Formula & Symmetry & System & Theory & Remark & Work function [eV] & experiment \\
\hline
Ru3NiPt2Al6 & Cmmm & (010) surface, 19.2 Å film & r2SCAN & - & 4.89 & - \\
RbFe$_2$Bi$_2$(1 0 1) surface & I4/mmm & 7.0 Å thick & PBEsol & - & 3.12 & - \\
GeBi$_2$Te$_4$ & - & neutral point defect Bi$_{\mathrm{Ge}}$ in a sheet, 28-atom simulation cell, biaxially strained in-plane by +3% & PBE & doubtful & 4.27 & - \\
CoNiGeSi$_3$(11$\bar{2}$0) surface & R3m & 5.7 Å thick & r2SCAN & - & 4.96 & - \\
cobalt & - & slab cut parallel to the (111) plane, approx. thickness 8 Å, Pt instead of the outermost Co & PBE & - & 5.27 & - \\
Hf2Te3S3 & - & sheet, under +1% of biaxial strain in its plane & r2SCAN & - & 4.85 & - \\
ZrTaS$_4$ & P2/m & 2D form, 1-layer & PBE+D3(BJ) & - & 5.23 & - \\
TaWMo3 & Cm & (010) surface, 6.7 Å film & PBEsol & - & 4.80 & - \\
TiPdGe(10$\bar{1}$0) surface & P$\bar{6}$2m & 15.4 Å thick & PBE & - & 4.41 & - \\
Li$_3$Mg$_2$(0 1 0) surface & C2/m & 9.6 Å thick & PBE & - & 3.31 & - \\
Ti$_3$Ta$_2$NbC$_6$(1 0 0) surface & C2/m & 14.0 Å thick & PBE & - & 3.92 & - \\
Ca2CuO2Br2 & - & sheet & optB88-vdW & - & 5.47 & - \\
WRuO$_4$(0 1 0) surface & Cmmm & 3.4 Å thick & PBEsol & - & 5.82 & - \\
AlGa$_2$N$_3$(10$\bar{1}$0) surface & P$\bar{3}$m1 & 7.7 Å thick & PBEsol & - & 5.42 & - \\
Mo2Ga5 & P4/mbm & (100) surface, 9.1 Å film & LDA & - & 4.77 & - \\
Ti5C2N3 & C2/m & (100) surface, 10.1 Å film & optB88-vdW & - & 3.45 & - \\
SnO2 & - & (100) film, about 7 Å thick, with Se for the outermost O & PBE & - & 4.81 & - \\
CuNi3Sn2 & - & (001) film, about 13 Å thick ({001} on the underlying tetragonal axes), with In for the outermost Sn & PBEsol+SOC & - & 4.32 & - \\
SrCu$_2$Sb$_2$(1 0 0) surface & P4/nmm & 4.5 Å thick & r2SCAN+D4 & - & 3.93 & - \\
Co$_2$CuAl(0 0 1) surface & C2/c & 4.1 Å thick & r2SCAN & doubtful & 4.67 & - \\
Pt$_2$GeSi(0 1 0) surface & Pmc2$_1$ & 6.0 Å thick & r2SCAN & - & 4.78 & - \\
NbSiAs & P4/nmm & (100) surface, 5.2 Å film & PBE & - & 4.51 & - \\
corundum-type titanium(III) oxide(0001) surface & R$\bar{3}$c & 7.0 Å thick & r2SCAN & - & 3.33 & Ti2O3 (R-3c): work function 3.9 eV (single crystal, (10-12) face, UHV cleaved) \\
NiCoO$_2$(11$\bar{2}$0) surface & R$\bar{3}$m & 7.0 Å thick & PBE & - & 4.34 & - \\